substitutional Y on the Nb site in amorphous Ni60Nb40, averaged over sites by DFT (r2SCAN) (remark: this method missed its lab check; a learned potential made the glass; only 1 site gave a value; sites were chosen for an easy hop of the host's atom) -> activation energy of the vacancy hop relative to that of Nb itself (difference in barriers minus vacancy binding) -0.92 eV
Sb on Nb's site in amorphous Ni60Nb40, mean over sites by RPBE on r2SCAN geometries (remark: the same calculation in r2SCAN missed its lab check; a learned potential made the glass; only 1 site gave a value; sites were chosen for an easy hop of the host's atom) -> activation energy of the vacancy hop relative to that of Nb itself (difference in barriers minus vacancy binding) -0.37 eV